compound, symmetry, theory, result, experimental value
β-gallium(II) sulfide, -, DD-RSH-CAM, calculated widest gap near the Fermi level 2.730 eV; calculated gap between filled and empty levels 2.730 eV, band gap 2.5 eV
Mn2Cr3FeO8, R-3m, hybrid DFT (HSE06), calculated widest gap near the Fermi level 2.501 eV; calculated gap between filled and empty levels 2.501 eV; largest spin moment on one atom 4.176 μB, -